When Ca1 Cl8 Mg2 Sn1 in P2/m, No. 10 is calculated with r2SCAN+rVV10 shifted to the HSE06 gap, the direct-transition absorption onset at α = 1 × 10⁴ cm⁻¹ is 4.45 eV, the calculated optical absorption onset relative to Eg is 0.13 eV, the direct-transition absorption onset at α = 10 × 10⁴ cm⁻¹ is 4.52 eV, the direct absorption coefficient at 589 nm is 0.00 per μm and the maximum theoretical PV efficiency for a 0.5-micrometer-thick absorber (direct absorption only) is 0.0 %. We ran r2SCAN shifted to the HSE06 gap on F30 Se1 Sr7 Y6 in R-3, No. 148 and found that its direct-transition absorption onset at α = 1 × 10⁴ cm⁻¹ is 6.44 eV, its calculated optical absorption onset relative to Eg is 0.00 eV, its direct-transition absorption onset at α = 10 × 10⁴ cm⁻¹ is 6.44 eV, its direct absorption coefficient at 589 nm is 0.00 per μm and its maximum theoretical PV efficiency for a 0.5-micrometer-thick absorber (direct absorption only) is 0.0 %. We ran r2SCAN shifted to the HSE06 gap on As1 Br1 O4 Th1 in C2/m, No. 12 and found that its direct-transition absorption onset at α = 1 × 10⁴ cm⁻¹ is 5.06 eV, its calculated optical absorption onset relative to Eg is 0.61 eV, its direct-transition absorption onset at α = 10 × 10⁴ cm⁻¹ is 5.42 eV, its direct absorption coefficient at 589 nm is 0.00 per μm and its maximum theoretical PV efficiency for a 0.5-micrometer-thick absorber (direct absorption only) is 0.0 %. When MgNi2TeO6 in P21/c is calculated with r2SCAN+U shifted to the HSE06 gap, the direct-transition absorption onset at α = 1 × 10⁴ cm⁻¹ is 4.54 eV, the calculated optical absorption onset relative to Eg is 0.50 eV, the direct-transition absorption onset at α = 10 × 10⁴ cm⁻¹ is 5.02 eV, the direct absorption coefficient at 589 nm is 0.00 per μm and the maximum theoretical PV efficiency for a 0.5-micrometer-thick absorber (direct absorption only) is 0.0 %. We ran r2SCAN shifted to the HSE06 gap on Sm3ReO8 in P21/c (remark: 4f levels left out) and found that its direct-transition absorption onset at α = 1 × 10⁴ cm⁻¹ is 3.12 eV, its calculated optical absorption onset relative to Eg is 0.07 eV, its direct-transition absorption onset at α = 10 × 10⁴ cm⁻¹ is 3.38 eV, its direct absorption coefficient at 589 nm is 0.00 per μm and its maximum theoretical PV efficiency for a 0.5-micrometer-thick absorber (direct absorption only) is 3.2 %. When KCrH4 in P-1 is calculated with r2SCAN shifted to the HSE06 gap, the direct-transition absorption onset at α = 1 × 10⁴ cm⁻¹ is 4.33 eV, the calculated optical absorption onset relative to Eg is 0.08 eV, the direct-transition absorption onset at α = 10 × 10⁴ cm⁻¹ is 4.39 eV, the direct absorption coefficient at 589 nm is 0.00 per μm and the maximum theoretical PV efficiency for a 0.5-micrometer-thick absorber (direct absorption only) is 0.0 %. When K2PuO3 in C2/m is calculated with r2SCAN shifted to the HSE06 gap, the direct-transition absorption onset at α = 1 × 10⁴ cm⁻¹ is 2.89 eV, the calculated optical absorption onset relative to Eg is 0.15 eV, the direct-transition absorption onset at α = 10 × 10⁴ cm⁻¹ is 3.10 eV, the direct absorption coefficient at 589 nm is 0.00 per μm and the maximum theoretical PV efficiency for a 0.5-micrometer-thick absorber (direct absorption only) is 5.5 %. When LiBaPO4 in P63 is calculated with r2SCAN shifted to the HSE06 gap, the direct-transition absorption onset at α = 1 × 10⁴ cm⁻¹ is 7.24 eV, the calculated optical absorption onset relative to Eg is 0.78 eV, the direct-transition absorption onset at α = 10 × 10⁴ cm⁻¹ is 7.75 eV, the direct absorption coefficient at 589 nm is 0.00 per μm and the maximum theoretical PV efficiency for a 0.5-micrometer-thick absorber (direct absorption only) is 0.0 %. When KZn(HSO4)(SO4)·2H2O in P1 is calculated with r2SCAN shifted to the HSE06 gap, the direct-transition absorption onset at α = 1 × 10⁴ cm⁻¹ is 8.22 eV, the calculated optical absorption onset relative to Eg is 1.24 eV, the direct-transition absorption onset at α = 10 × 10⁴ cm⁻¹ is 8.95 eV, the direct absorption coefficient at 589 nm is 0.00 per μm and the maximum theoretical PV efficiency for a 0.5-micrometer-thick absorber (direct absorption only) is 0.0 %. When S3 Si1 Y1 in P2_1/c, No. 14 is calculated with r2SCAN shifted to the HSE06 gap, the direct-transition absorption onset at α = 1 × 10⁴ cm⁻¹ is 3.32 eV, the calculated optical absorption onset relative to Eg is 0.27 eV, the direct-transition absorption onset at α = 10 × 10⁴ cm⁻¹ is 3.70 eV, the direct absorption coefficient at 589 nm is 0.00 per μm and the maximum theoretical PV efficiency for a 0.5-micrometer-thick absorber (direct absorption only) is 1.9 %. We ran r2SCAN+U+rVV10 shifted to the HSE06 gap on NaMnBr3 in Ama2 and found that its direct-transition absorption onset at α = 1 × 10⁴ cm⁻¹ is 5.00 eV, its calculated optical absorption onset relative to Eg is 0.11 eV, its direct-transition absorption onset at α = 10 × 10⁴ cm⁻¹ is 5.37 eV, its direct absorption coefficient at 589 nm is 0.00 per μm and its maximum theoretical PV efficiency for a 0.5-micrometer-thick absorber (direct absorption only) is 0.0 %. When H27 N8 Na2 P3 in P2_1/m, No. 11 is calculated with r2SCAN+rVV10 shifted to the HSE06 gap, the direct-transition absorption onset at α = 1 × 10⁴ cm⁻¹ is 3.42 eV, the calculated optical absorption onset relative to Eg is 0.06 eV, the direct-transition absorption onset at α = 10 × 10⁴ cm⁻¹ is 3.74 eV, the direct absorption coefficient at 589 nm is 0.00 per μm and the maximum theoretical PV efficiency for a 0.5-micrometer-thick absorber (direct absorption only) is 1.6 %. We ran r2SCAN+U shifted to the HSE06 gap on Ba2 Cs1 F11 Mn2 in I4/mmm, No. 139 and found that its direct-transition absorption onset at α = 1 × 10⁴ cm⁻¹ is 3.80 eV, its calculated optical absorption onset relative to Eg is 0.10 eV, its direct-transition absorption onset at α = 10 × 10⁴ cm⁻¹ is 6.53 eV, its direct absorption coefficient at 589 nm is 0.00 per μm and its maximum theoretical PV efficiency for a 0.5-micrometer-thick absorber (direct absorption only) is 0.2 %. When K2CaZr(C2O4)4·8H2O in I-4 is calculated with r2SCAN+rVV10 shifted to the HSE06 gap, the direct-transition absorption onset at α = 1 × 10⁴ cm⁻¹ is 5.45 eV, the calculated optical absorption onset relative to Eg is 0.54 eV, the direct-transition absorption onset at α = 10 × 10⁴ cm⁻¹ is 6.16 eV, the direct absorption coefficient at 589 nm is 0.00 per μm and the maximum theoretical PV efficiency for a 0.5-micrometer-thick absorber (direct absorption only) is 0.0 %. When As1 Np1 O5 in C2/c, No. 15 is calculated with r2SCAN shifted to the HSE06 gap, the direct-transition absorption onset at α = 1 × 10⁴ cm⁻¹ is 3.42 eV, the calculated optical absorption onset relative to Eg is 0.12 eV, the direct-transition absorption onset at α = 10 × 10⁴ cm⁻¹ is 4.95 eV, the direct absorption coefficient at 589 nm is 0.00 per μm and the maximum theoretical PV efficiency for a 0.5-micrometer-thick absorber (direct absorption only) is 1.4 %. When Ag1 Cd1 O4 V1 in Pnma, No. 62 is calculated with r2SCAN shifted to the HSE06 gap, the direct-transition absorption onset at α = 1 × 10⁴ cm⁻¹ is 3.92 eV, the calculated optical absorption onset relative to Eg is 0.39 eV, the direct-transition absorption onset at α = 10 × 10⁴ cm⁻¹ is 4.04 eV, the direct absorption coefficient at 589 nm is 0.00 per μm and the maximum theoretical PV efficiency for a 0.5-micrometer-thick absorber (direct absorption only) is 0.1 %. When F4 Sn1 in Cmmm, No. 65 is calculated with r2SCAN+rVV10 shifted to the HSE06 gap, the direct-transition absorption onset at α = 1 × 10⁴ cm⁻¹ is 5.84 eV, the calculated optical absorption onset relative to Eg is 0.07 eV, the direct-transition absorption onset at α = 10 × 10⁴ cm⁻¹ is 6.93 eV, the direct absorption coefficient at 589 nm is 0.00 per μm and the maximum theoretical PV efficiency for a 0.5-micrometer-thick absorber (direct absorption only) is 0.0 %. When Br1 F1 I1 Tl3 in P2_1/m, No. 11 is calculated with r2SCAN+rVV10 shifted to the HSE06 gap, the direct-transition absorption onset at α = 1 × 10⁴ cm⁻¹ is 3.36 eV, the calculated optical absorption onset relative to Eg is 0.15 eV, the direct-transition absorption onset at α = 10 × 10⁴ cm⁻¹ is 3.56 eV, the direct absorption coefficient at 589 nm is 0.00 per μm and the maximum theoretical PV efficiency for a 0.5-micrometer-thick absorber (direct absorption only) is 2.0 %. We ran r2SCAN+U+rVV10 shifted to the HSE06 gap on F8 Mn3 in Cc, No. 9 and found that its direct-transition absorption onset at α = 1 × 10⁴ cm⁻¹ is 3.05 eV, its calculated optical absorption onset relative to Eg is 0.07 eV, its direct-transition absorption onset at α = 10 × 10⁴ cm⁻¹ is 3.35 eV, its direct absorption coefficient at 589 nm is 0.00 per μm and its maximum theoretical PV efficiency for a 0.5-micrometer-thick absorber (direct absorption only) is 3.3 %. We ran r2SCAN+rVV10 shifted to the HSE06 gap on Cl4 K2 Pt1 in P4/mmm, No. 123 and found that its direct-transition absorption onset at α = 1 × 10⁴ cm⁻¹ is 5.40 eV, its calculated optical absorption onset relative to Eg is 2.12 eV, its direct-transition absorption onset at α = 10 × 10⁴ cm⁻¹ is 5.74 eV, its direct absorption coefficient at 589 nm is 0.00 per μm and its maximum theoretical PV efficiency for a 0.5-micrometer-thick absorber (direct absorption only) is 0.0 %. We ran r2SCAN+rVV10 shifted to the HSE06 gap on C6H8O4 in P-1, No. 2 and found that its direct-transition absorption onset at α = 1 × 10⁴ cm⁻¹ is 4.64 eV, its calculated optical absorption onset relative to Eg is 0.00 eV, its direct-transition absorption onset at α = 10 × 10⁴ cm⁻¹ is 4.93 eV, its direct absorption coefficient at 589 nm is 0.00 per μm and its maximum theoretical PV efficiency for a 0.5-micrometer-thick absorber (direct absorption only) is 0.0 %. We ran r2SCAN+rVV10 shifted to the HSE06 gap on C2H3KN8O2 in P-1, No. 2 and found that its direct-transition absorption onset at α = 1 × 10⁴ cm⁻¹ is 3.69 eV, its calculated optical absorption onset relative to Eg is 0.00 eV, its direct-transition absorption onset at α = 10 × 10⁴ cm⁻¹ is 3.75 eV, its direct absorption coefficient at 589 nm is 0.00 per μm and its maximum theoretical PV efficiency for a 0.5-micrometer-thick absorber (direct absorption only) is 0.6 %. When Ag2 O8 Pd1 S2 in P-1, No. 2 is calculated with r2SCAN shifted to the HSE06 gap, the direct-transition absorption onset at α = 1 × 10⁴ cm⁻¹ is 3.34 eV, the calculated optical absorption onset relative to Eg is 0.12 eV, the direct-transition absorption onset at α = 10 × 10⁴ cm⁻¹ is 3.45 eV, the direct absorption coefficient at 589 nm is 0.00 per μm and the maximum theoretical PV efficiency for a 0.5-micrometer-thick absorber (direct absorption only) is 2.0 %. We ran r2SCAN+U shifted to the HSE06 gap on Na2Co3O6 in C2/m and found that its direct-transition absorption onset at α = 1 × 10⁴ cm⁻¹ is 2.81 eV, its calculated optical absorption onset relative to Eg is 0.02 eV, its direct-transition absorption onset at α = 10 × 10⁴ cm⁻¹ is 3.00 eV, its direct absorption coefficient at 589 nm is 0.00 per μm and its maximum theoretical PV efficiency for a 0.5-micrometer-thick absorber (direct absorption only) is 6.9 %. We ran r2SCAN+rVV10 shifted to the HSE06 gap on F4 Ti1 in C2/c, No. 15 and found that its direct-transition absorption onset at α = 1 × 10⁴ cm⁻¹ is 7.34 eV, its calculated optical absorption onset relative to Eg is 0.10 eV, its direct-transition absorption onset at α = 10 × 10⁴ cm⁻¹ is 7.40 eV, its direct absorption coefficient at 589 nm is 0.00 per μm and its maximum theoretical PV efficiency for a 0.5-micrometer-thick absorber (direct absorption only) is 0.0 %. When C2H7N5O4 in P2_1/c, No. 14 is calculated with r2SCAN+rVV10 shifted to the HSE06 gap, the direct-transition absorption onset at α = 1 × 10⁴ cm⁻¹ is 3.62 eV, the calculated optical absorption onset relative to Eg is 0.08 eV, the direct-transition absorption onset at α = 10 × 10⁴ cm⁻¹ is 3.62 eV, the direct absorption coefficient at 589 nm is 0.00 per μm and the maximum theoretical PV efficiency for a 0.5-micrometer-thick absorber (direct absorption only) is 0.8 %. When Ag2 Nb1 O6 Ta1 in P4/mmm, No. 123 is calculated with r2SCAN shifted to the HSE06 gap, the direct-transition absorption onset at α = 1 × 10⁴ cm⁻¹ is 3.09 eV, the calculated optical absorption onset relative to Eg is 0.31 eV, the direct-transition absorption onset at α = 10 × 10⁴ cm⁻¹ is 3.59 eV, the direct absorption coefficient at 589 nm is 0.00 per μm and the maximum theoretical PV efficiency for a 0.5-micrometer-thick absorber (direct absorption only) is 3.1 %. We ran r2SCAN shifted to the HSE06 gap on Ca2 H6 Mg1 in P-3m1, No. 164 and found that its direct-transition absorption onset at α = 1 × 10⁴ cm⁻¹ is 4.03 eV, its calculated optical absorption onset relative to Eg is 1.10 eV, its direct-transition absorption onset at α = 10 × 10⁴ cm⁻¹ is 4.28 eV, its direct absorption coefficient at 589 nm is 0.00 per μm and its maximum theoretical PV efficiency for a 0.5-micrometer-thick absorber (direct absorption only) is 0.0 %. When F10 Mn4 Zn1 in R-3m, No. 166 is calculated with r2SCAN+U shifted to the HSE06 gap, the direct-transition absorption onset at α = 1 × 10⁴ cm⁻¹ is 6.37 eV, the calculated optical absorption onset relative to Eg is 1.46 eV, the direct-transition absorption onset at α = 10 × 10⁴ cm⁻¹ is 7.62 eV, the direct absorption coefficient at 589 nm is 0.00 per μm and the maximum theoretical PV efficiency for a 0.5-micrometer-thick absorber (direct absorption only) is 0.0 %. We ran r2SCAN+U shifted to the HSE06 gap on As1 Fe1 Li4 O6 in C2, No. 5 and found that its direct-transition absorption onset at α = 1 × 10⁴ cm⁻¹ is 3.81 eV, its calculated optical absorption onset relative to Eg is 0.19 eV, its direct-transition absorption onset at α = 10 × 10⁴ cm⁻¹ is 4.79 eV, its direct absorption coefficient at 589 nm is 0.00 per μm and its maximum theoretical PV efficiency for a 0.5-micrometer-thick absorber (direct absorption only) is 0.3 %. We ran r2SCAN+rVV10 shifted to the HSE06 gap on Cs1 H1 Rb2 Te1 in P4/mmm, No. 123 and found that its direct-transition absorption onset at α = 1 × 10⁴ cm⁻¹ is 3.28 eV, its calculated optical absorption onset relative to Eg is 0.19 eV, its direct-transition absorption onset at α = 10 × 10⁴ cm⁻¹ is 3.57 eV, its direct absorption coefficient at 589 nm is 0.00 per μm and its maximum theoretical PV efficiency for a 0.5-micrometer-thick absorber (direct absorption only) is 2.2 %. When scheelite-type LiBiF4 is calculated with r2SCAN shifted to the HSE06 gap + SOC, the direct-transition absorption onset at α = 1 × 10⁴ cm⁻¹ is 5.62 eV, the calculated optical absorption onset relative to Eg is 0.20 eV, the direct-transition absorption onset at α = 10 × 10⁴ cm⁻¹ is 5.96 eV, the direct absorption coefficient at 589 nm is 0.00 per μm and the maximum theoretical PV efficiency for a 0.5-micrometer-thick absorber (direct absorption only) is 0.0 %.